Q: What does r2SCAN give for the (1 1 0) facet of InCuAgHf (space group F4̄3m, cubic) (6.9 Å thick film)?
A: The E_surf is 1.35 J/m².

Task: estimate the OFR2 result for a Ca_Cr center in Cu3Au-type Pt₃Cr (substitution level 1/8).
Answer: mean density of states in a window of roughly ±0.4 eV centred on E_F 1.127 states/eV per atom, spin polarization near E_F 48.11 % and maximum local spin moment 2.954 Bohr magnetons

Q: What does PBEsol give for Pd₈PtFeMn₂ (space group Cm, monoclinic)?
A: The mean atomic volume is 14.2 Å3/atom.

Task: estimate the PBEsol result for ordered Mg₀.₂₅Zn₀.₂₅Hg₀.₅Se₀.₂₅Te₀.₇₅ (space group Pmm2, orthorhombic) (remark: doubtful: the gap is so narrow that the bands may be inverted).
Answer: conduction-band effective mass 0.03 m0

Task: estimate the r2SCAN result for AlGaBAs₂P (space group C2, monoclinic).
Answer: conduction-band effective mass 0.37 m0

Task: estimate the OFR2 result for Ta₂SrO₆ (space group C2/m, monoclinic).
Answer: E_form -3.06 eV per atom

Task: estimate the HSE06+D3 result for a sheet of TiCl2 (space group Fmm2) (3 layers).
Answer: electron affinity χ 3.10 eV

Q: What does PET-MAD-S 1.6 (machine-learned potential) give for a neutral Va_Sb center in Ga₂Ba₅Sb (space group Fmmm, orthorhombic) (supercell size: 32 atoms, reference: pure elements) (remark: doubtful: it relaxed to a cell whose proportions differ from the given one's by over 8%)?
A: The E_f is 3.91 eV.

Task: estimate the LAK result for a neutral Be vacancy (site 2 of 2) in Be2Ru (space group P63/mmc) (36-atom cell).
Answer: mean density of states in a window of roughly ±0.4 eV centred on E_F 0.599 states/eV per atom

Q: What does r2SCAN give for the (111) surface of Ti3Ga (space group Pm-3m) (11.5 Å film)?
A: The avg. NN distance r_NN is 2.787 Å, the distance between the top and bottom atomic planes of the slab is 9.340 Å and the shortest nearest-neighbor distance is 2.756 Å.

Task: estimate the PBEsol result for an Ag_Y center in thortveitite-type Y₂Si₂O₇ (with 16.7% silver).
Answer: computed maximum gap around the Fermi energy 3.795 eV and computed energy of the lowest unoccupied state relative to the highest occupied state 0.509 eV

Task: estimate the rVV10 result for a neutral Te vacancy in AuAsTe (space group Pca21) (24-atom cell).
Answer: mean density of states in a window of roughly ±0.4 eV centred on E_F 0.361 states/eV per atom